Computed values

Calculations on Ba2 Ni3 O12 Te2 in R3, No. 146 with r2SCAN+U yield a maximum local moment m_max of 1.67 Bohr magnetons, a magnetization of 0.00 T and a magnetic energy difference ΔE = E_other − EFM (lowest-energy other order) of -4 meV per magnetic atom.

Calculations on Mn2 Mo1 O6 W1 in P1, No. 1 with r2SCAN+U yield a maximum local moment m_max of 4.10 Bohr magnetons, a magnetization of 0.59 T and a magnetic energy difference ΔE = E_other − EFM (lowest-energy other order) of -70.5 meV per magnetic atom.

When B1 Co4 Lu1 (P6/mmm) is measured, the saturation moment per atom is 0.357 μB. With PBE, we obtain for B1 Co4 Lu1 in P6/mmm, No. 191 a maximum local moment m_max of 1.65 Bohr magnetons, a magnetization of 0.60 T, an absolute spin polarisation at the Fermi level of 70 % and a magnetic energy difference ΔE = E_other − EFM (lowest-energy other order) of 20 meV per magnetic atom.

With r2SCAN, we obtain for LiO3 in Imm2 a maximum local moment m_max of 0.27 Bohr magnetons, a magnetization of 0.00 T and a magnetic energy difference ΔE = E_other − EFM (lowest-energy other order) of -26 meV per magnetic atom.

With r2SCAN, we obtain for Co2 Ga1 Ge1 Rh4 in R-3m, No. 166 a maximum local moment m_max of 2.01 Bohr magnetons, a magnetization of 0.57 T, an absolute spin polarisation at the Fermi level of 31 % and a magnetic energy difference ΔE = E_other − EFM (lowest-energy other order) of 96 meV per magnetic atom.

With PBE+U, we obtain for F6 Li1 V2 in P4_2nm, No. 102 a maximum local moment m_max of 2.20 Bohr magnetons, a magnetization of 0.55 T and a magnetic energy difference ΔE = E_other − EFM (lowest-energy other order) of 4 meV per magnetic atom.

With r2SCAN, we obtain for B3 Co2 Mn1 in Pnma, No. 62 a maximum local moment m_max of 2.24 Bohr magnetons, a magnetization of 0.63 T, an absolute spin polarisation at the Fermi level of 16 % and a magnetic energy difference ΔE = E_other − EFM (lowest-energy other order) of 31 meV per magnetic atom.

Calculations on Co1 Fe3 Ta2 in P6_3/mmc, No. 194 with r2SCAN yield a maximum local moment m_max of 2.48 Bohr magnetons, a magnetization of 1.19 T, an absolute spin polarisation at the Fermi level of 3 % and a magnetic energy difference ΔE = E_other − EFM (lowest-energy other order) of 9 meV per magnetic atom.

With r2SCAN, we obtain for Au1 F8 Sn1 in C2/c, No. 15 a maximum local moment m_max of 0.40 Bohr magnetons, a magnetization of 0.00 T and a magnetic energy difference ΔE = E_other − EFM (lowest-energy other order) of -1 meV per magnetic atom.

Calculations on Pt3 Sn4 U3 in I-43d, No. 220 with PBE yield a maximum local moment m_max of 1.93 Bohr magnetons, a magnetization of 0.10 T, an absolute spin polarisation at the Fermi level of 45 % and a magnetic energy difference ΔE = E_other − EFM (lowest-energy other order) of -83 meV per magnetic atom.

Calculations on Co1 Mn2 Ni1 in Fm-3m, No. 225 with r2SCAN yield a maximum local moment m_max of 3.42 Bohr magnetons, a magnetization of 2.20 T, an absolute spin polarisation at the Fermi level of 74 % and a magnetic energy difference ΔE = E_other − EFM (lowest-energy other order) of 164.8 meV per magnetic atom.

With r2SCAN, we obtain for Sb1 Sr2 in P4/nmm, No. 129 a maximum local moment m_max of 0.22 Bohr magnetons, a magnetization of 0.00 T and a magnetic energy difference ΔE = E_other − EFM (lowest-energy other order) of -3 meV per magnetic atom.

With r2SCAN, we obtain for Al8 Fe4 Mn1 in I4/mmm, No. 139 (remark: the magnetic order is undecided) a maximum local moment m_max of 2.89 Bohr magnetons, a magnetization of 0.18 T, an absolute spin polarisation at the Fermi level of 5 % and a magnetic energy difference ΔE = E_other − EFM (lowest-energy other order) of 0.0 meV per magnetic atom.

Calculations on Mo4CrGeB2 in I4/mcm with r2SCAN yield a maximum local moment m_max of 1.66 Bohr magnetons, a magnetization of 0.00 T, an absolute spin polarisation at the Fermi level of 0.0 % and a magnetic energy difference ΔE = E_other − EFM (lowest-energy other order) of -28 meV per magnetic atom.

With r2SCAN, we obtain for Fe2 Li1 Mn1 S4 in I-42m, No. 121 a maximum local moment m_max of 4.04 Bohr magnetons.

Calculations on Au1 Gd1 In1 Pd1 in R-3m, No. 166 with r2SCAN yield a maximum local moment m_max of 7.08 Bohr magnetons, a magnetization of 0.00 T and an absolute spin polarisation at the Fermi level of 0.0 %.

With PBE, we obtain for Ag1 Cu1 F6 Rb2 in Fm-3m, No. 225 a maximum local moment m_max of 0.86 Bohr magnetons, a magnetization of 0.00 T, an absolute spin polarisation at the Fermi level of 0.0 % and a magnetic energy difference ΔE = E_other − EFM (lowest-energy other order) of -65 meV per magnetic atom.

Calculations on Co1 F4 O2 W1 in Cm, No. 8 with PBE yield a maximum local moment m_max of 2.48 Bohr magnetons, a magnetization of 0.00 T and a magnetic energy difference ΔE = E_other − EFM (lowest-energy other order) of -26 meV per magnetic atom.

With r2SCAN+U+rVV10, we obtain for Br5 Cs1 I2 Mo2 in I4_1/amd, No. 141 a maximum local moment m_max of 2.37 Bohr magnetons, a magnetization of 0.00 T and a magnetic energy difference ΔE = E_other − EFM (lowest-energy other order) of -17.7 meV per magnetic atom.

Calculations on CrH3 in Pm-3n with PBE yield a maximum local moment m_max of 1.81 Bohr magnetons, a magnetization of 1.23 T, an absolute spin polarisation at the Fermi level of 17 % and a magnetic energy difference ΔE = E_other − EFM (lowest-energy other order) of 118 meV per magnetic atom.

With r2SCAN, we obtain for Fe2Mo3N6 in Cm a maximum local moment m_max of 3.57 Bohr magnetons, a magnetization of 0.00 T and a magnetic energy difference ΔE = E_other − EFM (lowest-energy other order) of -90 meV per magnetic atom.

With r2SCAN+U, we obtain for Li1 Mn1 O4 Ti1 in C2/m, No. 12 a maximum local moment m_max of 4.15 Bohr magnetons, a magnetization of 0.00 T and a magnetic energy difference ΔE = E_other − EFM (lowest-energy other order) of -22 meV per magnetic atom.

Calculations on Cr1 I3 Na1 in Pnma, No. 62 with r2SCAN+rVV10 yield a maximum local moment m_max of 3.79 Bohr magnetons, a magnetization of 0.30 T, an absolute spin polarisation at the Fermi level of 100 % and a magnetic energy difference ΔE = E_other − EFM (lowest-energy other order) of 30 meV per magnetic atom.

With r2SCAN+rVV10, we obtain for Hf1 Te1 Ti1 in C2/m, No. 12 a maximum local moment m_max of 0.99 Bohr magnetons, a magnetization of 0.00 T, an absolute spin polarisation at the Fermi level of 0.0 % and a magnetic energy difference ΔE = E_other − EFM (lowest-energy other order) of -19 meV per magnetic atom.

With r2SCAN, we obtain for Ag1 Cs2 F5 in P4/mmm, No. 123 a maximum local moment m_max of 0.79 Bohr magnetons, a magnetization of 0.00 T and a magnetic energy difference ΔE = E_other − EFM (lowest-energy other order) of -54 meV per magnetic atom.

Calculations on H3 Mn1 Ru1 in R-3c, No. 167 with r2SCAN yield a maximum local moment m_max of 3.78 Bohr magnetons, a magnetization of 0.00 T, an absolute spin polarisation at the Fermi level of 0.0 % and a magnetic energy difference ΔE = E_other − EFM (lowest-energy other order) of -148.9 meV per magnetic atom.

With r2SCAN, we obtain for Co4 K1 La1 P4 in P4/mmm, No. 123 (remark: the magnetic order is undecided) a maximum local moment m_max of 0.56 Bohr magnetons, a magnetization of 0.00 T, an absolute spin polarisation at the Fermi level of 0.0 % and a magnetic energy difference ΔE = E_other − EFM (lowest-energy other order) of -0.5 meV per magnetic atom.

Calculations on Co2 Sc1 in P6_3/mmc, No. 194 with PBE yield a maximum local moment m_max of 1.14 Bohr magnetons, a magnetization of 0.49 T, an absolute spin polarisation at the Fermi level of 44 % and a magnetic energy difference ΔE = E_other − EFM (lowest-energy other order) of 7 meV per magnetic atom.

Calculations on Rb2MnF6 in P-3m1 with PBE yield a maximum local moment m_max of 2.39 Bohr magnetons, a magnetization of 0.00 T and a magnetic energy difference ΔE = E_other − EFM (lowest-energy other order) of -1 meV per magnetic atom.

With r2SCAN, we obtain for Al1 Ce2 Cr1 O6 in Fm-3m, No. 225 a maximum local moment m_max of 2.30 Bohr magnetons, a magnetization of 0.11 T and a magnetic energy difference ΔE = E_other − EFM (lowest-energy other order) of -21 meV per magnetic atom.

With r2SCAN, we obtain for Al1 F7 Fe1 Rb1 in P4mm, No. 99 a maximum local moment m_max of 3.95 Bohr magnetons, a magnetization of 0.00 T and a magnetic energy difference ΔE = E_other − EFM (lowest-energy other order) of -181 meV per magnetic atom.

With HSE06, we obtain for V4O7 in P-1 a maximum local moment m_max of 1.42 Bohr magnetons, a magnetization of 0.63 T and a magnetic energy difference ΔE = E_other − EFM (lowest-energy other order) of 6 meV per magnetic atom.